Calculated properties

Cr2VWMn4 in R-3m | PET-OMat-S (machine-learned potential) | stiffness matrix element C44 102.7 GPa | νH 0.300 | speed of sound (longitudinal, polycrystalline) 6.041 km/s | S-wave velocity of the polycrystalline material 3.232 km/s | Debye temperature derived from elastic moduli 470.3 K
ordered SnS0.5Te0.5 in R-3m, using the Pb2STe cell parameters | LDA | stiffness matrix element C44 43.65 GPa | νH 0.220 | speed of sound (longitudinal, polycrystalline) 3.805 km/s | S-wave velocity of the polycrystalline material 2.281 km/s | Debye temperature derived from elastic moduli 247.2 K
ordered AlP0.5As0.5 in R3m | PET-OMAD-S+D3(BJ) (machine-learned potential) | stiffness matrix element C44 33.71 GPa | νH 0.292 | empirical-model Hv 5.818 GPa | speed of sound (longitudinal, polycrystalline) 6.453 km/s | S-wave velocity of the polycrystalline material 3.497 km/s | Debye temperature derived from elastic moduli 420.7 K
TlAlPAs in P3m1 | PET-OMAD-S (machine-learned potential) | stiffness matrix element C44 22.74 GPa | νH 0.311 | speed of sound (longitudinal, polycrystalline) 4.132 km/s | S-wave velocity of the polycrystalline material 2.162 km/s | Debye temperature derived from elastic moduli 246.9 K